Simulation summary

| Crystal | Case | Functional | Shortest Mn-Mo contact [Å] | Bader charge qB of the Mn impurity [e] | Additional expansion perpendicular to the boundary plane vs. the clean boundary [Å] |
|---|---|---|---|---|---|
| Mn at the Σ3 (111)[1-10] symmetric tilt grain boundary in bcc Mo | Mo-site substitution, solute areal density 5.82 nm⁻² | r²SCAN | 2.31 | -0.22 | -0.30 |